Computed values

1. low-cristobalite SiO₂(101) with 4.9 Si–CH₃ per square nanometre, etch step (*O)3Si(CH3) + HF(g) + HF(g) → (*O)2SiF(CH3) + *OH + HF(g) (HF breaking the Si-O back bond, with a second HF as the proton's relay), 1.63 nm² surface cell: RPBE//r²SCAN+rVV10 (remark: r2SCAN+rVV10 missed its lab check on barriers; a higher saddle may lie on the way; the saddle covers only a later part of the step) E(TS) − E(adsorbed reactants) 1.67 eV, TS energy relative to isolated reactants 1.26 eV
2. Ge(100)-(2×1), with one H on each dimer atom, etch step (*Ge)GeBr3 → *GeBr + GeBr2(g) (GeBr2 leaving; once the site has reacted with 2 HBr), 1.28 nm² cell: HSE06-D3(BJ)//r²SCAN+rVV10 with a ωB97M-V cluster correction (remark: r2SCAN+rVV10 missed its lab check on barriers; the products lie above the transition state; the saddle covers only part of the step) activation energy 0.72 eV, overall activation energy (maximum energy rise from any state to any later state, desorption included) 1.08 eV
3. hydroxylated α-Al2O3(0001), with 5.1 terminal OH and 5.1 bridging OH per nm², etch step *Al + *OH + HCl(g) → *Al-Cl + H2O(g) (HCl turning OH into H2O), 1.37 nm² cell: r²SCAN+rVV10 (remark: not checked against measurements; a barrierless path may exist; a higher saddle may lie on the way; the saddle covers only a later part of the step) activation energy E_a referenced to the path's starting point 0.05 eV, TS energy relative to isolated reactants -0.75 eV, overall activation energy (maximum energy rise from any state to any later state, desorption included) 0.87 eV
4. H-Si(111) surface with each top Si atom singly terminated, etch step (*Si)GeH(OH)2 + H(g) → *Si• + GeH2(OH)2(g) (H• breaking the last Ge-Si back bond, from the Ge side), 1.15 nm² surface cell: r²SCAN+rVV10 (remark: this method missed its lab check on barriers; for an etchant aimed at that atom, though a free one may go elsewhere; no saddle was found; semilocal DFT tends to lower or remove radicals' barriers) activation energy E_a referenced to the path's starting point 0.00 eV, overall activation energy (maximum energy rise from any state to any later state, desorption included) 0.23 eV
5. (10-10)-oriented β-Si₃N₄ covered by NH₂ and NH species at respective areal densities of 4.5 and 4.5 per nm², etch step (*N)2Si(OH)2 + H2O(g) + H2O(g) → (*N)Si(OH)3 + *NH + H2O(g) (H2O breaking the Si-N back bond, with a second H2O as the proton's relay; once the site has reacted with 1 H2O), 1.32 nm² surface cell: RPBE//r²SCAN+rVV10 (remark: r2SCAN+rVV10 missed its lab check on barriers) E(TS) − E(adsorbed reactants) 2.75 eV, TS energy relative to isolated reactants 2.15 eV, reverse barrier height measured from the adsorbed product state 1.91 eV
6. Si₀.₅Ge₀.₅(100)-2×1 with one H saturating the dangling bond of each dimer atom, etch step (*Ge)(*Si)(*SiH)GeH + HF(g) → (*Si)(*SiH)GeHF + *GeH (HF breaking the Ge-Ge back bond), reacting Ge (pre-reaction bonds Ge–H 1.54, Ge–Si 2.40/2.46, Ge–Ge 2.44 Å), 2.44 Å bond broken, 1.22 nm² slab cell: r²SCAN+rVV10 (remark: this method missed its lab check on barriers; one random arrangement of the alloy) E(TS) − E(adsorbed reactants) 1.75 eV, TS energy relative to isolated reactants 1.52 eV, reverse barrier height 1.06 eV